Calculated properties

According to r2SCAN meta-GGA, Be6S5O in P31m (+1.6% biaxial strain in the (0001) plane, other dimensions held) has a lowest q = 0 optical phonon frequency ν_opt (minus sign if imaginary) of 183.0 cm⁻¹, an orientationally averaged electronic relative permittivity εr,∞ of 4.827, a directionally averaged long-wavelength refractive index of 2.197 and a birefringence n∥ − n⊥ relative to the optic axis of 0.014.
According to r2SCAN meta-GGA, MoSi in Pm-3m has a V/N of 13.9 Å3/atom.